DFT results

compound	symmetry	case	functional	remark	result	experiment
In2GaSb3	Imm2	(010) surface, 6.8 Å film	DFT (r2SCAN)	-	calculated band gap Eg 0.22 eV	-
In4AlP4Sb (100)	Imm2	film thickness 8.4 Å	N12	-	electron affinity 3.59 eV	-
RuCo3 (11-20)	P-6m2	film thickness 5.1 Å	hybrid DFT (HSE06)	-	net magnetic moment μ 1.90 μB/atom	-
Cd4Zn4S5Te3	P3m1	-	HISS	-	calculated E_gap (HOMO-LUMO) 0.940 eV	-
PtAu5Zn2	R-3m	widely separated impurity pair	HSEsol	doubtful: it includes the strain energy of another functional's geometry	energy of the pair relative to the two isolated defects -0.225 eV	-
LiTl2FeF6	Fm-3m	-	DFT (r2SCAN)	-	calculated largest spacing between adjacent energy levels near the Fermi level 2.131 eV; calculated E_gap (HOMO-LUMO) 2.131 eV	-
YGe2TaO8	I-4	neutral oxygen monovacancy (VO) (site 1 of 2), supercell size: 24 atoms	hybrid DFT (HSE06)	-	maximum host-atom displacement 0.375 Å	-
La2PtAuZn4	Amm2	neutral Au vacancy, 32-atom cell, from the pure elements	DFT (r2SCAN)	-	defect formation enthalpy ΔHf 1.70 eV	-
La3HfBi5	P63/mcm	lanthanum-site strontium (SrLa), 1 of 12 replaced	DFT (r2SCAN)	-	cell parameter a 9.865 Å; cell parameter along the c axis 6.586 Å; average distance from the dopant site to its 9 nearest neighbors 3.500 Å; relative change in volume per atom 0.315 %	-
W4CoCuAl10	P4/mmm	-	PET-OMat-S (machine-learned potential)	-	Hill shear modulus 92.93 GPa; VRH Young's modulus 230.9 GPa; c11 243.9 GPa; c12 126.9 GPa; c13 82.83 GPa; c33 272.9 GPa	-
SrGa6	P4/nbm	(101) surface, 7.2 Å film	DFT (r2SCAN)	doubtful	average DOS within approximately ±0.2 eV of the Fermi level 0.356 states/eV per atom	-
WPt8	I4/mmm	platinum-site palladium (PdPt) (next to 10 Pt and 2 W), 1 of 24 replaced	hybrid DFT (HSE06)	-	average DOS within approximately ±0.4 eV of the Fermi level 0.614 states/eV per atom	-
In4AlP2Sb3 (010)	Imm2	film thickness 6.6 Å	DFT-PBEsol	doubtful	E_vac − EF 4.57 eV	-
Ca6VSO7	F-43m	-	DFT (r2SCAN)	-	calculated band gap Eg 0.00 eV	-
La2Fe2O3S2	I4/mmm	(100) surface, 7.9 Å film	DFT (r2SCAN)	-	net magnetic moment μ 0.89 μB/atom	-
K2NiF4-type Ca2SiO4 (001)	-	film thickness 5.8 Å	HISS	-	calculated Eg^dir 4.985 eV	-
Al4GaSb3Se3	Pmm2	-	DFT (r2SCAN)	-	average distance between Ga and its 4 nearest neighbours 2.629 Å	-
Mg2Rh2Si	P4/mbm	-	DFT-PBEsol	-	c33 173.8 GPa; c44 46.08 GPa; Poisson's ratio (Voigt–Reuss–Hill average) 0.318; isotropic aggregate VP 5.805 km/s; aggregate shear-wave velocity VS 2.998 km/s; elastic Debye temperature θD 398.2 K	-
c-Zr3N4	I-43d	Ru substituting for Zr, 1 in 12	DFT (r2SCAN)	-	calculated largest spacing between adjacent energy levels near the Fermi level 0.223 eV; calculated E_gap (HOMO-LUMO) 0.147 eV	undoped Zr3N4 (cubic Th3P4 type, I-43d): band gap = 1.6 eV (direct; spectroscopy combined with theory, soft X-ray spectroscopy)
YInSn (11-20)	P3m1	film thickness 9.1 Å	vdW-DF-cx	-	calculated band gap Eg 0.00 eV	-
ordered Zr2.5Ti0.5Ir	P-4m2	-	DFT-PBEsol	doubtful: the cell and its end members may not have kept one structure	excess enthalpy over a mechanical mixture of Pm-3n Ti3Ir and Pm-3n Zr3Ir 22.23 meV/atom	-
Fe3Co7Pd2	Pmmm	neutral palladium-on-iron antisite (PdFe) (next to 8 Co and 4 Fe), 36-atom supercell, referenced to the pure elements	r2SCAN+rVV10	doubtful: it includes the strain energy of another functional's geometry	defect formation enthalpy ΔHf 0.06 eV	-
FeIrB	Fdd2	-	hybrid DFT (HSE06)	-	average DOS within approximately ±0.4 eV of the Fermi level 0.245 states/eV per atom; spin polarization near EF -43.80 %; maximum local spin moment 3.206 μB	-
In3Ga3P2Sb4	Cm	Pb substituting for In (site 1 of 3), 1 in 9	DFT-PBEsol	-	substitutional energy 0.78 eV	-